Simulation summary

When intermetallic Al$_5$Cu$_2$Ni$_3$ (C2/m) is calculated with GGA-PBEsol, the average volume per atom is 12.9 Å³/atom.

When MgSnCTe (R3m) is calculated with GGA-PBE, the average volume per atom is 23.4 Å³/atom.